Computed values

beta″-Al$_3$Mg was studied in PET-OMat, Reuss's bound at 300 K (on a structure that the potential relaxed and DFT didn't), where its MLFF Reuss bound on the bulk modulus at T = 300 K equals 49 GPa.